Calculated properties

r²SCAN gives the Σ3 (112)[1-10] symmetric tilt grain boundary in bcc Mo (remark: this method missed its lab check) a grain boundary energy of 0.627 J/m² and an excess volume per area of 0.07 Å.
RPBE predicts that the (32-54) twin boundary in TaN of WC structure type (remark: not checked against measurements) has a grain boundary energy of 2.716 J/m².
RPBE gives the asymmetric 21.8° tilt grain boundary about [0001], (5 -8 3 0)/(1 -1 0 0) in hcp Ru (remark: not checked against measurements) a grain boundary energy of 1.87 J/m².
r²SCAN predicts that the Σ85 (13 1 0)[001] symmetric tilt grain boundary in bcc W (remark: this method missed its lab check) has a grain boundary energy of 1.666 J/m² and an excess volume per area of 0.15 Å.
r²SCAN gives the Σ37 (750)[001] symmetric tilt grain boundary in bcc Nb (remark: this method missed its lab check) a grain boundary energy of 0.802 J/m² and an excess volume per area of 0.15 Å.
RPBE gives the Σ11 (332)[1-10] symmetric tilt grain boundary in rock-salt TaC (remark: not checked against measurements; a lower structure may exist) a grain boundary energy of 1.899 J/m².
r²SCAN gives the Σ = 3 (771)/(113) asymmetrical tilt boundary about [1-10] in silicon with the diamond cubic structure (remark: not checked against measurements) a grain boundary energy of 0.395 J/m² and an excess volume per area of 0.04 Å.
RPBE gives the Σ41 (540)[001] symmetric tilt grain boundary in fcc Al (remark: the same calculation in r2SCAN missed its lab check) a grain boundary energy of 0.353 J/m².
RPBE gives Σ3 [1-10] asymmetric tilt grain boundary with (441)/(225) boundary planes in fcc Ir (remark: the same calculation in r2SCAN missed its lab check) a grain boundary energy of 0.839 J/m².
HSE predicts that a (101) twinning interface in monoclinic ZrO2 (remark: not checked against measurements; a lower structure may exist) has a grain boundary energy of 0.546 J/m².
GGA-PBEsol predicts that the asymmetric 52.2° grain boundary (5 -11 3)/(-5 -9 7) (Σ31) in fluorite CoSi2 (remark: not checked against measurements; may depend on the cell's size) has a grain boundary energy of 1.22 J/m².
RPBE predicts that the Σ19 (532)[-111] STGB in CsCl-type NiAl (remark: not checked against measurements; may depend on the cell's size) has a grain boundary energy of 0.871 J/m².
r²SCAN gives the (10-13) twin boundary in WC-type WC (remark: not checked against measurements) a grain boundary energy of 2.813 J/m² and an excess volume per area of 0.07 Å.
GGA-PBEsol gives the Σ37 (743)[-111] symmetric tilt grain boundary in CsCl-type IrAl (remark: not checked against measurements; may depend on the cell's size) a grain boundary energy of 1.139 J/m².
GGA-PBEsol predicts that the Σ9 (552)/(-1-12)[1-10] asymmetric tilt grain boundary in CsCl-type RuAl (remark: not checked against measurements) has a grain boundary energy of 1.758 J/m².
r²SCAN predicts that the boundary between matrix and twin for (312) twinning in C11b-phase MoSi2 (remark: not checked against measurements) has a grain boundary energy of 2.156 J/m² and an excess volume per area of 0.32 Å.
RPBE gives the (40-41) twin boundary in MoP of WC structure type (remark: not checked against measurements) a grain boundary energy of 1.288 J/m².
RPBE gives the Σ57 (445)[1-10] symmetric tilt grain boundary in CsCl-type RhAl (remark: not checked against measurements; a lower structure may exist) a grain boundary energy of 1.463 J/m².
GGA-PBEsol predicts that the Σ59 (553)[1-10] symmetric tilt grain boundary in diamond-cubic Ge (remark: not checked against measurements; may depend on the cell's size) has a grain boundary energy of 0.306 J/m².
RPBE gives the Σ59 [1-10](553) STGB in FCC Ag (remark: the same calculation in r2SCAN missed its lab check) a grain boundary energy of 0.372 J/m².
GGA-PBEsol predicts that the Σ19 (116)[1-10] symmetric tilt grain boundary in rock-salt MgO (remark: not checked against measurements) has a grain boundary energy of 2.151 J/m².
r²SCAN predicts that the Σ5 (210)[001] symmetric tilt grain boundary in β-Sn (remark: this method missed its lab check; r2SCAN puts another bulk phase lower; sensitive to the k-points) has a grain boundary energy of 0.194 J/m² and an excess volume per area of 0.21 Å.
r²SCAN gives the asymmetric 22.6° grain boundary (13 -11 3)/(7 13 -9) (Σ13) in fcc Rh (remark: not checked against measurements) a grain boundary energy of 1.33 J/m².
r²SCAN predicts that the FeB-type TiSi 93° (-1 -1 0)/(1 4 -3) asymmetric GB (remark: not checked against measurements; a lower structure may exist) has a grain boundary energy of 1.53 J/m².
GGA-PBEsol gives the Σ27 (115)[1-10] symmetric tilt grain boundary in fcc Cu (remark: the same calculation in r2SCAN missed its lab check; may depend on the cell's size) a grain boundary energy of 0.784 J/m².
GGA-PBEsol gives the θ-CuAl2 grain boundary (asymmetric, 28°, planes (-5 5 -6)/(-1 1 -4)) (remark: not checked against measurements; sensitive to the k-points) a grain boundary energy of 0.36 J/m².
GGA-PBEsol predicts that the (120) twin boundary in C54 TiSi2 (with a the shortest axis and c the longest) (remark: not checked against measurements; a lower structure may exist) has a grain boundary energy of 1.310 J/m².
GGA-PBEsol gives Sigma-3 (112)[1-10] symmetric tilt grain boundary in face-centred cubic Au (remark: the same calculation in r2SCAN missed its lab check; sensitive to the k-points) a grain boundary energy of 0.302 J/m².